* Sc4Cu2AuAl in R-3m, no. 166: r2SCAN imaginary part of the interband dielectric function at 0.5 eV 63, imaginary part of the interband dielectric function at 0.75 eV 33, imaginary part of the interband dielectric function at 1 eV 21, imaginary part of the interband dielectric function at 1.25 eV 16, imaginary part of the interband dielectric function at 1.5 eV 13, imaginary part of the interband dielectric function at 2 eV 13
* Dy3Ru2Ge3 in Cmcm, no. 63: r2SCAN imaginary part of the interband dielectric function at 0.5 eV 18, imaginary part of the interband dielectric function at 0.75 eV 27, imaginary part of the interband dielectric function at 1 eV 32, imaginary part of the interband dielectric function at 1.25 eV 26, imaginary part of the interband dielectric function at 1.5 eV 22, imaginary part of the interband dielectric function at 2 eV 14
* Mg2IrAl in P63/mmc, no. 194: r2SCAN imaginary part of the interband dielectric function at 0.5 eV 56, imaginary part of the interband dielectric function at 0.75 eV 27, imaginary part of the interband dielectric function at 1 eV 16, imaginary part of the interband dielectric function at 1.25 eV 17, imaginary part of the interband dielectric function at 1.5 eV 12, imaginary part of the interband dielectric function at 2 eV 12
* BaSrPdSi3 in Fmmm, no. 69: r2SCAN imaginary part of the interband dielectric function at 3 eV 13, imaginary part of the interband dielectric function at 5 eV 5.9
* SrInAl in C2/m: r2SCAN imaginary part of the interband dielectric function at 0.5 eV 22, imaginary part of the interband dielectric function at 0.75 eV 24, imaginary part of the interband dielectric function at 1 eV 29, imaginary part of the interband dielectric function at 1.25 eV 28, imaginary part of the interband dielectric function at 1.5 eV 26, imaginary part of the interband dielectric function at 2 eV 31
* WRh2Zn2 in Cmmm, no. 65: r2SCAN imaginary part of the interband dielectric function at 3 eV 17, imaginary part of the interband dielectric function at 5 eV 11
* Zr3RuRh2 in P4/mmm, no. 123: r2SCAN imaginary part of the interband dielectric function at 3 eV 14, imaginary part of the interband dielectric function at 5 eV 13
* Y12Ni5Ga in Immm: r2SCAN imaginary part of the interband dielectric function at 0.5 eV 56, imaginary part of the interband dielectric function at 0.75 eV 44, imaginary part of the interband dielectric function at 1 eV 39, imaginary part of the interband dielectric function at 1.25 eV 30, imaginary part of the interband dielectric function at 1.5 eV 26, imaginary part of the interband dielectric function at 2 eV 17
* ordered Mg1.5Zn3.5Ag in R-3m, no. 166: r2SCAN imaginary part of the interband dielectric function at 0.5 eV 90, imaginary part of the interband dielectric function at 0.75 eV 81, imaginary part of the interband dielectric function at 1 eV 86, imaginary part of the interband dielectric function at 1.25 eV 61, imaginary part of the interband dielectric function at 1.5 eV 46, imaginary part of the interband dielectric function at 2 eV 24
* Rh4PtZn2Sn in P4/mmm, no. 123: r2SCAN imaginary part of the interband dielectric function at 0.5 eV 62, imaginary part of the interband dielectric function at 0.75 eV 53, imaginary part of the interband dielectric function at 1 eV 52, imaginary part of the interband dielectric function at 1.25 eV 37, imaginary part of the interband dielectric function at 1.5 eV 35, imaginary part of the interband dielectric function at 2 eV 27
* Sc2CoAl4Ge2 in I4/mmm, no. 139: r2SCAN imaginary part of the interband dielectric function at 3 eV 17, imaginary part of the interband dielectric function at 5 eV 15
* Sc2MgGa3 in Fmmm, no. 69: r2SCAN imaginary part of the interband dielectric function at 0.5 eV 47, imaginary part of the interband dielectric function at 0.75 eV 33, imaginary part of the interband dielectric function at 1 eV 33, imaginary part of the interband dielectric function at 1.25 eV 26, imaginary part of the interband dielectric function at 1.5 eV 24, imaginary part of the interband dielectric function at 2 eV 22